Calculated properties

LaCeCu2Sn2 (P-3m1), +1.5% biaxial strain in the (11-20) plane
functional: GGA-PBE
largest local magnetic moment (spin contribution): 0.680 μB
strain energy per atom: 4.068 meV/atom
⟨σ_∥⟩ (tension positive): 1.693 GPa

Fe4O3F5 (Amm2)
functional: r²SCAN
largest local magnetic moment (spin contribution): 4.051 μB

α′-NaV2O5, geometry optimized from Pmmn
functional: GGA-PBEsol
largest local magnetic moment (spin contribution): 0.534 μB
energy difference ΔE with respect to the Cmcm phase: -31.43 meV/atom

TlInCr4O9 (C2/m, monoclinic)
functional: r²SCAN
largest local magnetic moment (spin contribution): 2.830 μB

Ta3VS10 (P4mm, tetragonal), at 4 GPa
functional: vdW-DF-cx
remark: doubtful
largest local magnetic moment (spin contribution): 0.239 μB

CoCO3 (R-3c)
functional: GGA-PBEsol
largest local magnetic moment (spin contribution): 2.585 μB

V3Cr3B8 (Pmm2)
functional: GGA-PBE
largest local magnetic moment (spin contribution): 0.000 μB

TaMn2 (P63/mmc)
functional: LAK
remark: doubtful
largest local magnetic moment (spin contribution): 1.943 μB